DFT results

DFT-PBEsol run on AlCdLa3S7 (P63, no. 173), neutral S monovacancy (V_S) (site 2 of 3), 24-atom supercell, referenced to the pure elements finished: formation energy = 2.67 eV
MACE-MPA-0 (machine-learned potential) run on Al2GaP2As (Cm, no. 8), neutral P monovacancy (V_P) (next to 3 Al and 1 Ga), 36-atom supercell, referenced to the pure elements finished: formation energy = 3.36 eV